Task: estimate the HSE06 + spin-orbit coupling result for Cd3ZnO4 in Cmmm.
Answer: undoped Seebeck coefficient (a, 600 K) -560 μV/K, undoped Seebeck coefficient (a, 900 K) -341 μV/K, undoped Seebeck coefficient (b, 600 K) -279 μV/K, undoped Seebeck coefficient (b, 900 K) -196 μV/K, undoped Seebeck coefficient (c, 600 K) -550 μV/K and undoped Seebeck coefficient (c, 900 K) -334 μV/K

Q: What does r²SCAN give for orthorhombic BaGeO3?
A: The mean phonon frequency (Ba) is 93 cm-1, the mean phonon frequency (Ge) is 291 cm-1 and the mean phonon frequency (O) is 424 cm-1.